DFT results

- AlV$_{2}$ (I4/mmm, no. 139): SOGGA D(E) averaged from about 0.2 eV below to about 0.2 eV above E$_{F}$ 0.901 states/eV per atom, mean Fermi velocity ⟨v$_{F}$⟩ 2.858 10⁵ m/s, Voigt–Reuss–Hill shear modulus 100.3 GPa, polycrystalline Young's modulus (Hill) 249.7 GPa, elastic constant C$_{11}$ 257.6 GPa, elastic constant C$_{12}$ 142.7 GPa
- AuBa$_{2}$Pt$_{3}$Sn$_{4}$ (P$\bar{4}$m2, no. 115): r2SCAN+D3(BJ)+SOC D(E) averaged from about 0.2 eV below to about 0.2 eV above E$_{F}$ 0.448 states/eV per atom
- theta-Al$_{2}$Cu, uniaxial strain ε = -1.5% along [100]: DFT-HSE06 (remark: doubtful: the k-mesh, or the interpolation on it, may be too coarse) D(E) averaged from about 0.2 eV below to about 0.2 eV above E$_{F}$ 0.288 states/eV per atom
- Ba2HfTaO6 (P4/mmm), +2% biaxial strain in the (110) plane: DFT-HSE06 D(E) averaged from about 0.2 eV below to about 0.2 eV above E$_{F}$ 0.169 states/eV per atom
- Ca2CuO3 (Immm), at 20 GPa: DFT-r2SCAN D(E) averaged from about 0.2 eV below to about 0.2 eV above E$_{F}$ 0.107 states/eV per atom
- InMgPdZr (F$\bar{4}$3m, no. 216): DFT-PBEsol D(E) averaged from about 0.2 eV below to about 0.2 eV above E$_{F}$ 0.439 states/eV per atom, mean Fermi velocity ⟨v$_{F}$⟩ 5.224 10⁵ m/s, Voigt–Reuss–Hill shear modulus 27.96 GPa, polycrystalline Young's modulus (Hill) 77.09 GPa, elastic constant C$_{11}$ 118.7 GPa, elastic constant C$_{12}$ 99.41 GPa
- Hf3CoNi2Si3 (P3m1), +1.5% uniaxial strain along [0001]: MS1 D(E) averaged from about 0.2 eV below to about 0.2 eV above E$_{F}$ 0.574 states/eV per atom
- CuAg7 (Fm-3m): DFT-PBEsol D(E) averaged from about 0.2 eV below to about 0.2 eV above E$_{F}$ 0.275 states/eV per atom, Voigt–Reuss–Hill shear modulus 42.89 GPa, polycrystalline Young's modulus (Hill) 115.2 GPa, elastic constant C$_{11}$ 153.4 GPa, elastic constant C$_{12}$ 106.9 GPa, elastic constant C$_{44}$ 64.61 GPa
- B$_{4}$VW (Pmmm, no. 47), uniaxial strain ε = +2% along [100]: r2SCAN+SOC D(E) averaged from about 0.2 eV below to about 0.2 eV above E$_{F}$ 0.416 states/eV per atom, strain energy E$_{s}$ 5.549 meV per atom, applied uniaxial stress (σ > 0 for tension) 10.58 GPa
- NiRh$_{2}$Ru$_{7}$ (P3m1, no. 156), (0001)-plane biaxial strain: -4.5%, cell clamped out of plane: DFT-r2SCAN D(E) averaged from about 0.2 eV below to about 0.2 eV above E$_{F}$ 0.854 states/eV per atom, strain energy E$_{s}$ 147.1 meV per atom, mean in-plane stress (negative in compression) -44.81 GPa
- BaGe$_{3}$Ni (I4mm, no. 107), at the lattice parameters of BaPtGe$_{3}$: DFT-r2SCAN D(E) averaged from about 0.2 eV below to about 0.2 eV above E$_{F}$ 0.418 states/eV per atom
- Sb$_{3}$Sc$_{2}$Y (I4/mmm, no. 139): vdW-DF3-opt1 D(E) averaged from about 0.2 eV below to about 0.2 eV above E$_{F}$ 0.169 states/eV per atom